According to transition-state theory on ωB97M-V//r2SCAN+rVV10, the reaction [C4H12NSi]* + Mo(CO)6 → [C4H12NSi]Mo(CO)5* + CO at a full inhibitor layer of bis(dimethylamino)dimethylsilane (bound by SiMe2(NMe2)2 + H* → SiC4H12N* + C2H7N; 1.8 per nm²) on a-Al2O3 slab with 7.2 surface OH per nm² (lateral cell area 1.11 nm², under 10 Pa of gas) (remark: not checked against measurements; an unconfirmed saddle; one patch of a glass that a learned potential made; the slab has a lower form; with estimated vibrations) has a log10 of the net rate per site in s⁻¹ at 150 °C, for this reaction in the absence of competing ones of -17.6, a log10 of the net rate per site in s⁻¹ at 250 °C, for this reaction in the absence of competing ones of -14.4 and a log10 of the net rate per site in s⁻¹ at 350 °C, for this reaction in the absence of competing ones of -12.2.
According to r2SCAN+rVV10, a 2-atom Rh cluster on monolayer h-BN (lowest form found, unreacted with the surface) (remark: this method missed its lab check) has an energy gain per atom on clustering of isolated adatoms (positive if clustering is favourable) of 0.87 eV, a binding energy of one atom to the rest of the adsorbed cluster, relative to an isolated adatom (positive if bound) of 1.73 eV, an excess energy per atom relative to the bulk metal of 3.92 eV and an average energy per atom needed to remove all atoms of the cluster from the surface to vacuum as free atoms of 1.87 eV.
According to B2GP-PLYP-D3(BJ)//ωB97X-D3(BJ), the gas-phase dissociation GeH2(tBu) → GeH2 + tBu (remark: not checked against measurements) has a bond dissociation energy at 0 K of 1.87 eV.
According to optB88-vdW//r2SCAN+rVV10, Mo(CO)6 adsorbed on a full inhibitor layer of pivalic acid (bound by tBuCOOH + OH* → C5H9O2* + H2O; 2.8 per nm²) on a-SiO2 slab with 4.1 surface OH per nm² (1.45 nm² supercell) (remark: not checked against measurements; one patch of a glass that a learned potential made; the slab has a lower form) has an adsorption energy for molecular (undissociated) adsorption, negative if favourable of -0.74 eV.
At the r2SCAN+rVV10 level, wurtzite ZnO with Li on 8.33% of the cation sites and Ga on 8.33% of the cation sites (stress-free, one quasi-random Zn40Li4Ga4O48 cell) (remark: not checked against measurements) shows a cell length a of 3.217 Å and a c of 5.159 Å.
According to r2SCAN-D4//ωB97X-D3(BJ), the gas-phase protolysis SiCl4 + N2H4 → SiCl3NHNH2 + HCl has a 298 K reaction enthalpy of 11.1 kJ/mol.
According to HSE06 on r2SCAN geometries, an H atom (of a hydroxyl; nearest O at 0.999 and 1.60 Å; its O has Zn at 1.93 Å (which has 4 O), Zn at 2.04 Å (4 O), In at 2.23 Å (6 O)) at interstitial H (charge -1; as a hydroxyl; nearest metals Ga at 2.3 Å, Zn at 2.5 Å, Zn at 2.6 Å, In at 3.0 Å and Zn at 3.1 Å) in amorphous InGaZnO4 generated with a cooling rate of 3 K/ps (remark: such values missed their lab check, which had only other elements; a learned potential made the glass; it may ionize in a larger cell; metals trap two of the electrons, and in HSE06 such forms are almost never as stable as charge +1) has a quadrupolar coupling C_Q(²H) of 0.189 MHz and an asymmetry parameter η of the electric field gradient tensor of 0.08.
According to a mean-field microkinetic model on rev-vdW-DF2 (worse than guessing on published processes), thermal ALD of Ru on Ru(0001) from RuOF4, then CO (doses: 10 Pa for 2 s then 100 Pa for 10 s, with 5 s purges) (remark: this model missed its lab check; no growth of Ru; that may be false, as this functional puts deposition too far uphill; the outcome rests on a by-product's vapour pressure, which is very unsure) has a net areal density of Ru atoms added per cycle at 100 °C of 0.00 atoms/nm².
At the optB88-vdW//rev-vdW-DF2 level, H2O* → OH* + H* on the Mo/N-terminated β-Mo2N(001) surface (remark: not checked against measurements) shows a ΔE_rxn (species adsorbed separately) of -0.64 eV.
According to HSE, a N-on-Al antisite defect (N_Al) in w-aluminum nitride (lowest formation energy configuration for each q) (remark: not checked against measurements) has a relaxation volume ΔV_rel of the +1 charge state, Fermi energy at the valence band edge of -5.9 Å^3, a relaxation volume in charge state +1 with the Fermi level at the conduction band minimum of 1.1 Å^3, a slope of defect formation energy vs. (001) biaxial tensile strain, charge state +1, Fermi level at VBM of 142 meV/%, a dE_f/dε for uniaxial stress ∥ [100] (ε > 0 in tension, q = +1, EF = E_VBM, min. over orientations) of 4 meV/% and a max ∂E_form/∂ε for [100] uniaxial stress, tension positive, maximum taken over orientations, charge state q = +1, εF = VBM of 142 meV/%.
At the HSE06-D3//r2SCAN+rVV10 level, adsorbed TiI4 on a fluorinated monoclinic HfO2 (-111) surface carrying 18.3 F atoms per nm² (molecularly adsorbed at 0.76 per nm²) (remark: not checked against measurements; the surface is metastable, as it has a lower form; a bond of the surface opens) shows an E_ads (negative for stable adsorption) of -1.01 eV.
At the rev-vdW-DF2//r2SCAN+rVV10 level, the removal of one surface atom as SiBr2(g) on Si(110):H (one H per top Si atom) after 2.4 nm⁻² of the H is displaced by Br (1.25 nm² surface cell) (remark: not checked against measurements; an upper bound) shows a lowest-energy removal cost among the sites examined, any ligands taken off the surface of 4.98 eV.
According to r2SCAN+rVV10, GeCl2/Cu(111), clean surface (coverage 1.14 per nm², reacted: split into Ge (on Cu) and 2 × Cl (on Cu), 2 Ge-Cl bonds opened) (remark: this method missed its lab check; other products may be lower) has a ΔE_ads, reactive, from the gas phase (exothermic < 0) of -2.67 eV.
According to HSE, W on Ga's site in beta-Ga2O3 (C2/m) (on the Ga site with 6 O neighbours at a mean 2.00 Å, net spin 2 μB at charge +1 and 3 μB at charge 0) has a transition level ε(+/0) measured from the VBM of 4.03 eV and a transition level ε(+/0) measured down from the CBM of 0.18 eV.
At the rev-vdW-DF2 level, adsorbed Mo(CO) on Mo(110) with preadsorbed O at 8.0 atoms/nm² (surface cell area 1.12 nm²) (remark: the layer rearranges into a higher form than its reference, and a lower one may exist) shows a q_Bader(ads) of -0.48 e, a Δφ on adsorption of -0.34 eV and an ω_max of the adsorbate (harmonic) of 1235 1/cm.
According to HSE, Al on In's site with added H near the interface of amorphous HfO2 on amorphous In3GaZn2O8 (1.5 Å into the amorphous In3GaZn2O8 from interface 1) (remark: one site in one model; the passivant doesn't stay bonded at the defect; its depth differs with its charge) has a net spin moment, q = +1 of 0.00 μ_B.
At the rev-vdW-DF2 level, the (101) surface of Al3Ta (I4/mmm) (outer planes as cut: Al/Al/Ta/Al at depths of 0.0/0.9/1.8/2.6 Å, axes: 3.8 × 3.8 × 8.6 Å) (remark: not checked against measurements) shows a specific surface energy (at mid-range chemical potentials) of 2.0 J/m^2, a specific surface energy (Al-poor limit) of 2.0 J/m^2 and a specific surface energy (Al-rich limit) of 1.9 J/m^2.
According to one-shot HSE06 on r2SCAN+rVV10 orbitals and geometries, a freestanding ZrO2 membrane with (111) faces and 5 cation layers, derived from the cubic Fm-3m polymorph (at +1.5% biaxial strain, bare, held to its symmetry) (remark: not checked against measurements) has an energy of the corresponding bulk at the same strain with respect to unstrained monoclinic (P21/c) bulk of 192.5 meV per cation.
At the collision theory for hard spheres 5 Å across level, gas-phase ligand exchange between InCl3 and AlI3 to form InCl2I and AlClI2 (remark: not checked against measurements; no saddle was found, and the real rate may be far lower; the pair may be trapped as a complex) shows a log10 rate constant (upper bound, cm3 molecule-1 s-1, 100 °C, high-P limit) of -9.7, a log10 rate constant (upper bound, cm3 molecule-1 s-1, 200 °C, high-P limit) of -9.7, a log10 rate constant (upper bound, cm3 molecule-1 s-1, 300 °C, high-P limit) of -9.6 and a log10 rate constant (upper bound, cm3 molecule-1 s-1, 400 °C, high-P limit) of -9.6.
According to RPBE//r2SCAN+rVV10, the reaction Co* + 2 Cl* → CoCl2(g) at the added Co atom (originally bonded to 4 Cl) on CoCl2(10-14) with one added CoCl2 unit (1.49 nm² cell) (remark: not checked against measurements; its electronic state is in doubt) has an E_des of the etch product of 0.34 eV.
At the DD-r2SCAN level, a Mg vacancy defect (Vac_Mg) in periclase (magnesium oxide) (lowest formation energy configuration for each q) (remark: not checked against measurements) shows a relaxation volume of the defect with charge 0 of 2.7 Å^3.
According to TASK on r2SCAN geometries, the I1 stacking fault on (0001) in cadmium sulphide (CdS) (P63mc) (εxx = εyy = −2% with x and y in the plane, one per 52 Å in a periodic cell) (remark: not checked against measurements) has a calculated band gap reduction of 0.008 eV, a valence band maximum relative to that of the perfect crystal of 0.001 eV and a conduction band offset relative to the perfect crystal (positive upward) of -0.007 eV.
According to r2SCAN+rVV10, MoO2Cl2 on hydroxylated h-La2O3(0001) (10.0 OH/nm²) (molecularly adsorbed at 0.83 per nm²) (remark: partly dissociated, with a bond stretched by over 18%; one of several forms of this termination; the surface is metastable, as it has a lower form; a bond of the surface opens) has a shortest Cl(adsorbate)-La(surface) bond length of 3.10 Å, a shortest O(adsorbate)-La(surface) bond length of 2.70 Å, a shortest Mo(adsorbate)-O(surface) bond length of 1.86 Å, a shortest H-bond distance r(H···Cl), surface O-H donor of 2.18 Å, a largest change in molybdenum-chlorine bond length on adsorption of 0.431 Å and a largest change in molybdenum-oxygen bond length on adsorption of 0.059 Å.
At the GGA-PBEsol level, yttrium germanide (Y5Ge3) (P63/mcm) (after r2SCAN structural relaxation) shows a ρ₀λ product along a (constant mean free path approximation) of 48.8 ×10⁻¹⁶ Ω m², a ρλ along the c axis at constant λ of 32.4 ×10⁻¹⁶ Ω m² and a resistivity × mean free path (constant MFP, based on direction-averaged conductivity) of 41.8 ×10⁻¹⁶ Ω m².